Computed values

Formula & Space group & Method & Result \\
\hline
orthorhombic F$_8$GeSc$_2$ & Imm2, No. 44 & r2SCAN+rVV10, harmonic & lowest optical phonon frequency ω$_{opt}$(Γ) in r2SCAN (< 0 if imaginary) 46 cm^-1; highest Γ-point phonon frequency without LO-TO splitting (r2SCAN) 604 cm^-1; lowest phonon frequency at cell-doubling wave vectors from r2SCAN (negative values denote imaginary modes) 6 cm^-1; frequency of the most unstable phonon mode from r2SCAN (negative, or 0 if all modes are stable) 0 cm^-1; maximum phonon frequency (r2SCAN) 655 cm^-1; phonon DOS centroid (r2SCAN) 267 cm^-1 \\
tetragonal GeHfOZn & P4/nmm, No. 129 & DFT-HSE06 & ρ$_{calc}$ 9.38 g/cm^3; formation energy ΔE$_{cp}$ relative to the most competing phases 248 meV atom⁻¹ \\